Computed values

The ligand transfer F* + HI → I* + HF, which hands I to a top Zr atom (originally bonded to 6 F) on β-ZrF4(100) (1.54 nm² cell) was studied in transition-state theory on r2SCAN+rVV10 (remark: this method missed its lab check on barriers; a lower path may exist; the products lie above the transition state), where its log10 of the rate of crossing the barrier in s⁻¹ (from the gas at 1 Torr, per free site, 150 °C) equals 1.1, its log10 of the rate of crossing the barrier in s⁻¹ (from the gas at 1 Torr, per free site, 250 °C) equals 1.2, its log10 of the rate of crossing the barrier in s⁻¹ (from the gas at 1 Torr, per free site, 350 °C) equals 1.4, its log10 of the rate constant of crossing the barrier in s⁻¹ (from the adsorbed state, 150 °C) equals 4.8, its log10 of the rate constant of crossing the barrier in s⁻¹ (from the adsorbed state, 250 °C) equals 6.2 and its log10 of the rate constant of crossing the barrier in s⁻¹ (from the adsorbed state, 350 °C) equals 7.2.